Computed values

According to r2SCAN+U, Sr2CoIrO6 in C2/m has a maximum local magnetic moment of 2.62 Bohr magnetons, a magnetization of 0.00 T, a magnitude of the spin polarization at the Fermi level of 0.0 % and an energy change from FM to the most stable non-FM ordering of -9 meV per magnetic atom. At the DFT (PBE) level, Ti7Rh2B10 in Cmmm shows a V/N of 9.9 Å³ per atom.